aluminum antimonide, Ag interstitial defect | HSE06 (remark: a lower state may be missing; a charge may not be stable; this method missed its lab check on levels) | zero phonon line (hole capture at charge 0): 1.36 eV | relaxation energy (hole capture at charge 0): 0.10 eV | emission peak if radiative (hole capture at charge 0): 1.26 eV | emission width at 300 K (hole capture at charge 0): 0.17 eV
cubic Ga3AlP4 [#215], K at the Al position, chemically ordered alloy | HSE06 | zero phonon line (hole capture at charge -2): 1.24 eV | relaxation energy (hole capture at charge -2): 0.18 eV | mean phonon energy (hole capture at charge -2): 30 meV | lower bound on the Huang Rhys factor (hole capture at charge -2): 5.9 | classical barrier to nonradiative capture (hole capture at charge -2): 1.61 eV | emission peak if radiative (hole capture at charge -2): 1.06 eV
zinc blende ZnS [#216], P at the S position | DD-RSH-CAM (remark: this method missed its lab check on levels) | zero phonon line (electron capture at charge 0): 2.66 eV | relaxation energy (electron capture at charge 0): 0.53 eV | mean phonon energy (electron capture at charge 0): 32 meV | lower bound on the Huang Rhys factor (electron capture at charge 0): 16.7 | classical barrier to nonradiative capture (electron capture at charge 0): 2.12 eV | emission peak if radiative (electron capture at charge 0): 2.13 eV
orthorhombic silicon carbodiimide nitride [#41], Mn interstitial defect | HSE06 (remark: a lower state may be missing; this method missed its lab check on levels) | zero phonon line (electron capture at charge +2): 3.14 eV | relaxation energy (electron capture at charge +2): 1.14 eV | mean phonon energy (electron capture at charge +2): 70 meV | lower bound on the Huang Rhys factor (electron capture at charge +2): 16.4 | classical barrier to nonradiative capture (electron capture at charge +2): 0.88 eV | emission peak if radiative (electron capture at charge +2): 2.00 eV
tetragonal Al2SbAs [#115], P at the Al position, chemically ordered alloy | DD-RSH-CAM | zero phonon line (hole capture at charge 0): 0.72 eV | relaxation energy (hole capture at charge 0): 0.18 eV | mean phonon energy (hole capture at charge 0): 28 meV | lower bound on the Huang Rhys factor (hole capture at charge 0): 6.3 | classical barrier to nonradiative capture (hole capture at charge 0): 0.42 eV | emission peak if radiative (hole capture at charge 0): 0.55 eV
ferroelectric orthorhombic hafnium oxide, C at the O position, 4a site, nearest neighbours 4 Hf + 3 O, d_avg = 2.33 Å | DD-RSH-CAM | zero phonon line (hole capture at charge +3): 3.60 eV | relaxation energy (hole capture at charge +3): 2.12 eV | mean phonon energy (hole capture at charge +3): 89 meV | classical barrier to nonradiative capture (hole capture at charge +3): 0.26 eV | emission peak if radiative (hole capture at charge +3): 1.49 eV | emission width at 300 K (hole capture at charge +3): 1.06 eV
zinc selenide, Bi at the Se position | r²SCAN with HSE06 band edges (remark: this method missed its lab check on levels) | zero phonon line (hole capture at charge -1): 1.31 eV | relaxation energy (hole capture at charge -1): 0.30 eV | mean phonon energy (hole capture at charge -1): 22 meV | lower bound on the Huang Rhys factor (hole capture at charge -1): 13.5 | classical barrier to nonradiative capture (hole capture at charge -1): 0.85 eV | emission width at 300 K (hole capture at charge -1): 0.30 eV
tetragonal zinc orthostannate [#91], Na at the Zn position, 4a site, CN = 6 (O), d_avg = 2.12 Å | DD-RSH-CAM (remark: this method missed its lab check on levels) | zero phonon line (electron capture at charge 0): 2.93 eV | relaxation energy (electron capture at charge 0): 1.42 eV | mean phonon energy (electron capture at charge 0): 47 meV | lower bound on the Huang Rhys factor (electron capture at charge 0): 30.2 | classical barrier to nonradiative capture (electron capture at charge 0): 0.40 eV | emission peak if radiative (electron capture at charge 0): 1.51 eV
Ge4SeS3 [P-1], Cr on Ge's site, an ordered alloy, on the 2i site with 2 S + 1 Se neighbours at a mean 2.48 Å | r²SCAN+rVV10 with HSE06 band edges (remark: this method missed its lab check on levels) | zero phonon line (hole capture at charge -1): 1.25 eV | relaxation energy (hole capture at charge -1): 0.28 eV | mean phonon energy (hole capture at charge -1): 24 meV | lower bound on the Huang Rhys factor (hole capture at charge -1): 11.8 | classical barrier to nonradiative capture (hole capture at charge -1): 0.84 eV | emission width at 300 K (hole capture at charge -1): 0.29 eV
monoclinic YAl3N4 [#8], Ag at the Y position, chemically ordered alloy | HSE06 | zero phonon line (hole capture at charge -2): 2.11 eV | relaxation energy (hole capture at charge -2): 0.56 eV | mean phonon energy (hole capture at charge -2): 73 meV | lower bound on the Huang Rhys factor (hole capture at charge -2): 7.6 | classical barrier to nonradiative capture (hole capture at charge -2): 1.08 eV | emission peak if radiative (hole capture at charge -2): 1.55 eV
alpha-germanium selenide, Cd at the Ge position | HSE06 (remark: a charge may not be stable) | zero phonon line (hole capture at charge -1): 1.16 eV
InAl7N8 [Cm], Pd on In's site, an ordered alloy | r²SCAN with HSE06 band edges | zero phonon line (hole capture at charge -1): 2.80 eV | relaxation energy (hole capture at charge -1): 0.54 eV | mean phonon energy (hole capture at charge -1): 78 meV | lower bound on the Huang Rhys factor (hole capture at charge -1): 6.9 | classical barrier to nonradiative capture (hole capture at charge -1): 2.39 eV | emission width at 300 K (hole capture at charge -1): 0.51 eV